compound & symmetry & case & method & result \\
\hline
Sn5C3Ge2 & P3m1 & +2.25% shear strain between [1-100] and [11-20] & GGA-PBEsol & mean distance to the nearest neighbour 2.279 Å; shortest distance from Sn to its first shell of neighbours 2.191 Å; longest distance from Sn to its first shell of neighbours 2.300 Å \\
K3Au2Br5 & I4/mmm & - & GGA-PBEsol & volume 29 Å³ per atom \\